Compound	Symmetry	Case	Method	Remark	Initial-state Ge 2p binding-energy shift from the perfect crystal (mean over 3 atoms 2.5 Å from the defect's centre) [eV]	Initial-state Ge 2p binding-energy shift from the perfect crystal (mean over 3 atoms 3.1 Å from the defect's centre) [eV]	Initial-state Ge 2p binding-energy shift from the perfect crystal (one atom 3.5 Å from the defect's centre) [eV]	Initial-state Ge 2p binding-energy shift from the perfect crystal (mean over 3 atoms 3.6 Å from the defect's centre) [eV]	Initial-state Ge 2p binding-energy shift from the perfect crystal (mean over 5 atoms 4.3 Å from the defect's centre) [eV]
diamond-cubic Ge	Fd-3m	Al on Ge's site next to interstitial F, at the measured lattice, charge -2	r²SCAN	such values missed their lab check; one k-point can split like atoms by about 0.3 eV	-1.13	-0.50	-0.89	-0.41	-0.47